Calculated properties

According to DFT (r2SCAN), substitutional boron on the silicon site (B_Si) (site 2 of 2) in Sn2Si3Ge5 (I-4m2) (site fraction 1/9) has a calculated widest gap near the Fermi level of 0.254 eV and a calculated gap between filled and empty levels of 0.000 eV.